r2SCAN meta-GGA gives orthorhombic Cu$_{4}$Pr$_{3}$Ge$_{4}$(011) surface (space group #71) a r²SCAN adsorption energy E$_{ads}$ of molecularly adsorbed H$_{2}$ of -0.17 eV.
r2SCAN meta-GGA predicts that cubic ThY$_{3}$P$_{4}$(100) surface (space group #221) has a r²SCAN adsorption energy E$_{ads}$ of molecularly adsorbed H$_{2}$ of -0.12 eV.
r2SCAN meta-GGA gives a (211) slab of coldwellite (Ag$_{2}$Pd$_{3}$S) a r²SCAN adsorption energy E$_{ads}$ of molecularly adsorbed H$_{2}$ of -0.66 eV.
r2SCAN meta-GGA gives tetragonal NiThSi$_{3}$(100) surface (space group #107) a r²SCAN adsorption energy E$_{ads}$ of molecularly adsorbed H$_{2}$ of -0.16 eV.